First-principles data

crystal & symmetry & functional & result \\
\hline
cubic Na$_{3}$PSe$_{4}$ & - & r2SCAN+rVV10 & ε$_{s}$ 10.6 \\
tetragonal GaKSe$_{2}$ & I4/mcm & HSE06, on the structure from r2SCAN+rVV10, of the electrons alone, at long wavelengths & index of refraction calculated with HSE06 2.257; HSE06 birefringence 0.314 \\